YScNb2O8 (P2, No. 3), under biaxial strain of +1.5% in the (001) plane, other dimensions fixed
functional: DFT-PBEsol
average nearest-neighbor distance ⟨d_NN⟩: 1.959 Å
minimum first-shell coordination distance d_min of Y: 2.220 Å
longest Y–neighbour distance in the first coordination sphere: 2.644 Å

Pb2SnTiO6 (Pmm2, No. 25), at the lattice parameters of Ba2SnTiO6
functional: DFT-PBE
average nearest-neighbor distance ⟨d_NN⟩: 2.071 Å
average Pb-site bond length (12 nearest neighbors): 2.940 Å

MnGaS2I (P2/m), on the lattice of MnGaSe2I
functional: DFT-r2SCAN
average nearest-neighbor distance ⟨d_NN⟩: 2.566 Å
average S-site bond length (3 nearest neighbors): 2.472 Å

MgIr2O4 (Fd-3m, No. 227), under biaxial strain of +3% in the (001) plane, other dimensions fixed
functional: DFT-PBEsol
average nearest-neighbor distance ⟨d_NN⟩: 2.095 Å
minimum first-shell coordination distance d_min of O: 2.091 Å
longest O–neighbour distance in the first coordination sphere: 2.121 Å

RhAg2Cu2Al5 (Cm, No. 8), shear strain of +1.5% between the [001] and [010] directions
functional: DFT-PBE
average nearest-neighbor distance ⟨d_NN⟩: 2.539 Å
minimum first-shell coordination distance d_min of Ag: 2.611 Å
longest Ag–neighbour distance in the first coordination sphere: 2.929 Å

WNi2Al (Fm-3m), on the lattice of WRu2Al
functional: DFT-PBEsol
average nearest-neighbor distance ⟨d_NN⟩: 2.630 Å
average Ni-site bond length (8 nearest neighbors): 2.630 Å

HfZrTi2S8 (C2/m, No. 12), at the lattice parameters of HfZrSn2S8
functional: DFT-r2SCAN
average nearest-neighbor distance ⟨d_NN⟩: 2.498 Å
average Ti-site bond length (6 nearest neighbors): 2.485 Å

Ga2S2Se (P-3m1, No. 164), at the lattice parameters of Al2S2Se
functional: PBE+D3(BJ)
average nearest-neighbor distance ⟨d_NN⟩: 2.313 Å
average Ga-site bond length (4 nearest neighbors): 2.329 Å

BaMnSb2 (I4/mmm), +3% biaxial strain in the (001) plane, other dimensions held
functional: DFT-PBEsol
average nearest-neighbor distance ⟨d_NN⟩: 3.049 Å
minimum first-shell coordination distance d_min of Mn: 2.717 Å
longest Mn–neighbour distance in the first coordination sphere: 2.717 Å

Ba2CaTi3O9 (P4/mmm, No. 123), at the lattice parameters of Ba2SrTi3O9
functional: DFT-PBEsol
average nearest-neighbor distance ⟨d_NN⟩: 2.118 Å
average Ca-site bond length (12 nearest neighbors): 2.732 Å

GeSc2Se2Te2, freestanding sheet
functional: rVV10
average nearest-neighbor distance ⟨d_NN⟩: 2.734 Å
thickness between the outermost atoms: 11.20 Å
unit-cell parameter a: 4.022 Å
lattice parameter b: 6.947 Å
average Sc-site bond length (6 nearest neighbors): 2.900 Å

BaAg2SnS4 (I222, No. 23), shear strain of +4.5% between the [100] and [010] directions
functional: DFT-PBE
average nearest-neighbor distance ⟨d_NN⟩: 2.544 Å
minimum first-shell coordination distance d_min of S: 2.424 Å
longest S–neighbour distance in the first coordination sphere: 2.473 Å